compound, system, method, remark, 0 K dissociation energy [eV]
dissociation of SiCl3(NCO)⁺ into SiCl3⁺ and NCO in the gas phase, -, ωB97M-V//ωB97X-D3(BJ), not checked against measurements, 1.71
gas-phase unimolecular decomposition of the YHCl2 cation to YCl2 + H⁺, -, ωB97M-V//ωB97X-D3(BJ), not checked against measurements, 7.01
dissociation of MnCl(CO)⁻ into Mn(CO) and Cl⁻ in the gas phase, -, ωB97M-V//ωB97X-D3(BJ), "not checked against measurements; spin-contaminated; the ion may have a lower form; a ligand is only loosely held, with no true bond", 1.43
gas-phase dissociation SiH2(py)⁺ → SiH2 + pyridine⁺, py: pyridine, ωB97M-V//ωB97X-D3(BJ), not checked against measurements, 3.91